We ran r2SCAN+rVV10 on HfNbSe3Te (space group P3m1) and found that its volume is 24.9 Å³ per atom.

When FeZrF6 (space group Fm-3m) is calculated with PBEsol, the volume is 16.5 Å³ per atom.

When ordered In<sub>2</sub>S<sub>0.5</sub>Se<sub>0.5</sub>Te<sub>2</sub> (space group Cm) is calculated with rVV10, the volume is 30.2 Å³ per atom.

When C$_5$Cl$_3$BrOS (space group No. 14) is calculated with rVV10, the volume is 19.3 Å³ per atom.

We ran HSE06 on Sr$_2$TaNO$_3$ (space group No. 71) (at 6 GPa) and found that its volume is 14.1 Å³ per atom.

We ran r2SCAN on InAl$_3$BSb$_5$ (space group No. 160) and found that its volume is 28.4 Å³ per atom.

We ran HSE06 on Fr$_2$NiH$_4$ (space group No. 139) (at 1.5 GPa) and found that its volume is 22.3 Å³ per atom.

When HfSn$_3$S$_4$Te$_4$ (space group No. 5) is calculated with MACE-MPA-0 (machine-learned potential), the volume is 29.4 Å³ per atom.

We ran MACE-MPA-0 (machine-learned potential) on ZrPdAuIn (space group No. 216) (-1% biaxial strain in the (111) plane) and found that its volume is 18.8 Å³ per atom.

We ran MACE-MPA-0 (machine-learned potential) on BaSr$_2$MgAs$_2$O (space group No. 107) and found that its volume is 27.2 Å³ per atom.

When Ti$_3$NbFe (space group No. 12) (at 4 GPa) is calculated with PBEsol, the volume is 14.6 Å³ per atom.

We ran r2SCAN on BeTl$_2$GeTe$_4$ (space group No. 42) and found that its volume is 30.3 Å³ per atom.

We ran r2SCAN+rVV10 on LaCrCl$_2$F$_4$ (space group No. 139) (spins ferromagnetic) and found that its volume is 22.7 Å³ per atom.

We ran PBEsol on Sr$_2$CaNbO$_6$ (space group No. 12) and found that its volume is 14.1 Å³ per atom.

We ran PBEsol on Zr4CrC2N3 (space group I4mm) (remark: not the ground state) and found that its volume is 11.5 Å³ per atom.

When SrMg$_2$Pt$_4$Si$_4$ (space group No. 121) (at 5 GPa) is calculated with r2SCAN, the volume is 17.8 Å³ per atom.